Crystal	Space group	Method	Result
Al1 Cr1 La3 S7	P2₁, No. 4	r²SCAN	theoretical smallest direct gap 0.73 eV
Ni1 O6 P2	C2/c, No. 15	r²SCAN+U	theoretical smallest direct gap 4.74 eV
Ba1 O9 Te1 W2	P2₁, No. 4	r²SCAN	theoretical smallest direct gap 3.79 eV; theoretical band gap with SOC 3.60 eV
Li2 O5 Si1 V1	P4/nmm, No. 129	r²SCAN+U	theoretical smallest direct gap 2.34 eV